crystal, space group, system, theory, remark, resonant phonon-scattering frequency [THz]
zinc-blende GaAs, F-43m, "C on Ga's site, neutral, 1 unpaired electron", PBEsol (partly with r2SCAN force constants) + T-matrix, "not checked against measurements; leaves out scattering by the defect's spin or reorientation; the change in the bonds probably reaches beyond the atoms calculated; from a small supercell, whose images affect the defect strongly", 3.3
diamond (C), -, "Zn interstitial (Zn(i)), charge state -1, 1 unpaired electron", PBEsol (partly with r2SCAN force constants) + T-matrix, "not checked against measurements; leaves out scattering by the defect's spin or reorientation; from a small supercell, whose images affect the defect strongly", 6.8
4H-SiC, -, "Ru on the Si site (Ru(Si)), 4H structure, h site of the Si sublattice, charge-neutral defect", PBEsol (partly with r2SCAN force constants) + T-matrix, "not checked against measurements; from a small supercell, whose images affect the defect strongly", 4.2
wurtzite GaN, P63mc, "Ir on Ga's site, charge +2", r2SCAN + T-matrix, not checked against measurements; the defect's scattering is probably a little low; a weak resonance can come from the cell's size, 2.5
zinc-blende AlP, F-43m, "Sb on the P site (Sb(P)), uncharged", HSE06 (partly with r2SCAN force constants) + T-matrix, not checked against measurements, 2.5
beta-Si3N4, -, "Fe on the Si site (Fe(Si)), q = -1, 5 unpaired spins", HSE06 (partly with r2SCAN force constants) + T-matrix, not checked against measurements; the defect's scattering is probably a little low; a weak resonance can come from the cell's size; leaves out scattering by the defect's spin or reorientation; this method makes the pure crystal's conductivity far too high, 5.3
c-boron nitride, -, "Zn replacing B, net charge: +1, number of unpaired electrons: 2", HSE06 (partly with r2SCAN force constants) + T-matrix, "not checked against measurements; the defect's scattering is probably a little low; a weak resonance can come from the cell's size; leaves out scattering by the defect's spin or reorientation; rough, as its spin state depends on the k-points", 6.3
wurtzite AlN, P63mc, "interstitial H, charge +1", r2SCAN + T-matrix, "not checked against measurements; the defect's scattering is probably a little low; a weak resonance can come from the cell's size; rough, as an atom is too loosely held to be harmonic", 3.4
zinc-blende AlSb, -, "Be on the Al site (Be(Al)), defect charge of -1", r2SCAN + T-matrix, not checked against measurements; the defect's scattering is probably a little low; a weak resonance can come from the cell's size, 3.1
diamond cubic Si, Fd-3m, "Ni interstitial (Ni(i)), uncharged", r2SCAN + T-matrix, "not checked against measurements; rough, as an atom is too loosely held to be harmonic", 1.6
zinc-blende InP, -, "C on the In site (C(In)), defect charge of +1", r2SCAN + T-matrix, not checked against measurements; the defect's scattering is probably a little low; a weak resonance can come from the cell's size, 3.1
corundum (Al2O3), -, "Cu on the Al site (Cu(Al)), relaxed off-site Cu configuration, -2 charge state", HSE06 (partly with r2SCAN force constants) + T-matrix, not checked against measurements; the defect's scattering is probably a little low; a weak resonance can come from the cell's size, 2.7